{"compound": "antifluorite Rb2Te", "method": "HSE", "theoretical minimum direct band gap [eV]": 2.85}